Compound, System, Method, Remark, Result
isolated neutral Ne–Cr atom pair, for the lowest-energy unrestricted determinant found, scalar-relativistic PBE0, unlike r2SCAN's, net number of unpaired spins (1.6 Å apart) 4
isolated neutral Sc–Zn atom pair, for the lowest-energy unrestricted determinant found, scalar-relativistic ωB97M-V, unlike r2SCAN's, net number of unpaired spins (0.45 Å apart) 1; net number of unpaired spins (2.4 Å apart) 1; net number of unpaired spins (2.6 Å apart) 1
isolated neutral N–Os atom pair, for the lowest-energy unrestricted determinant found, scalar-relativistic Hartree-Fock, unlike r2SCAN's, net number of unpaired spins (0.2 Å apart) 3; net number of unpaired spins (0.25 Å apart) 3
isolated neutral Ca–Kr atom pair, for the lowest-energy unrestricted determinant found, scalar-relativistic PBE0, unlike r2SCAN's, net number of unpaired spins (1.1 Å apart) 2
isolated neutral Cr–Sr atom pair, for the lowest-energy unrestricted determinant found, scalar-relativistic CCSD(T), "less sure, as one determinant describes the pair poorly; unlike r2SCAN's", net number of unpaired spins (1.5 Å apart) 2
isolated neutral B–In atom pair, for the lowest-energy unrestricted determinant found, scalar-relativistic PBE0, unlike r2SCAN's, net number of unpaired spins (0.35 Å apart) 0.00
isolated neutral Cs–Hg atom pair, for the lowest-energy unrestricted determinant found, scalar-relativistic Hartree-Fock, unlike r2SCAN's, net number of unpaired spins (0.45 Å apart) 3; net number of unpaired spins (0.7 Å apart) 5
an isolated pair of neutral Be and Rb atoms, "lowest electronic state found, spin-unrestricted", scalar-relativistic r2SCAN, -, net number of unpaired spins (0.1 Å apart) 3; net number of unpaired spins (0.125 Å apart) 3; net number of unpaired spins (0.15 Å apart) 3; net number of unpaired spins (0.2 Å apart) 3; net number of unpaired spins (0.25 Å apart) 3; net number of unpaired spins (0.3 Å apart) 3
an isolated pair of neutral Mg and Nb atoms, "lowest electronic state found, spin-unrestricted", scalar-relativistic CCSD(T), unlike r2SCAN's, net number of unpaired spins (1.4 Å apart) 1; net number of unpaired spins (1.6 Å apart) 1
an isolated pair of neutral Be and Au atoms, "lowest electronic state found, spin-unrestricted", scalar-relativistic ωB97M-V, unlike r2SCAN's, net number of unpaired spins (0.25 Å apart) 1
an isolated pair of neutral Al and W atoms, "lowest electronic state found, spin-unrestricted", scalar-relativistic MP2, unlike r2SCAN's, net number of unpaired spins (0.6 Å apart) 3; net number of unpaired spins (0.7 Å apart) 3; net number of unpaired spins (0.8 Å apart) 3; net number of unpaired spins (1.1 Å apart) 1; net number of unpaired spins (1.8 Å apart) 5
isolated neutral B–Bi atom pair, for the lowest-energy unrestricted determinant found, scalar-relativistic r2SCAN, -, net number of unpaired spins (1.2 Å apart) 0.00; net number of unpaired spins (1.3 Å apart) 0.00; net number of unpaired spins (1.4 Å apart) 0.00; net number of unpaired spins (1.5 Å apart) 0.00; net number of unpaired spins (1.6 Å apart) 0.00; net number of unpaired spins (1.8 Å apart) 2